Simulation summary

## Sc2InAlN4 [Cm, #8], pressure: 2.5 GPa
PBE results
longest distance from N to its first shell of neighbours: 2.352 Å
change in volume: -1.255 %

## V6CN5 [P2/m, #10], biaxial ε∥ = +1%, (001) plane
r²SCAN results
longest distance from N to its first shell of neighbours: 2.128 Å
strain normal to the (001) plane: -0.776 %

## HfTiN [Cmmm]
PBE results
longest distance from N to its first shell of neighbours: 2.226 Å

## Hf6ZrTaN8 [Fmm2], +2% biaxial strain in the (100) plane
PBEsol results
longest distance from N to its first shell of neighbours: 2.315 Å
strain normal to the (100) plane: -1.037 %